Simulation summary

At the the study of adsorption in HSE06 (starting from r²SCAN's structures) level, Mg₂NiF₆(110) (space group P4₂/mnm, tetragonal) shows an energy of adsorption of CO from the Heyd–Scuseria–Ernzerhof (HSE06) functional of -0.64 eV.